Simulation summary

Mo(C6H6)2 adsorbed on amorphous SiO2 with 4.1 F per nm² (coverage 0.69 per nm², intact) was studied in HSE06-D3//r²SCAN+rVV10 (remark: not checked against measurements; one small patch, and a learned potential made the glass; the surface is metastable, as it has a lower form), where its adsorption energy (negative if bound) equals -0.73 eV.